DFT results

r2SCAN predicts that Pt3Si in Pm-3m, no. 221 has a magnetic moment of 0.0 μB per atom.

HSE06 gives Ga8Al7SbAs16 in I-42m, no. 121 a formation energy of -0.4 eV per atom.

r2SCAN predicts that Mo3IrZn in Cmmm, no. 65 has a formation energy of -0.1 eV per atom.

r2SCAN gives Ta5Fe8Al3Sb2 in R3m, no. 160 (no spin) a formation energy of -0.2 eV per atom.

r2SCAN gives CsSrHf6N9 in P312, no. 149 a magnetic moment of 0.0 μB per atom.

r2SCAN gives Li4Ca3Si2N6 in C2/m, no. 12 a calculated band gap of 3.0 eV.

r2SCAN+U+rVV10 gives CuCrO4 in Pnma a largest atomic moment of 0.69 μB, a magnetisation of 0.00 T and a lead of parallel spins over the best other order of -27 meV per magnetic atom.

HSE06+D3 predicts that SiTe2 in P21/c has a calculated least direct gap of 1.50 eV, a calculated band gap with spin-orbit coupling of 0.81 eV, a density of 5.11 g/cm³ and an energy above competing phases of 14 meV/atom. As measured, SiTe2 (phase not stated) has a density of 4.39 g/cm³.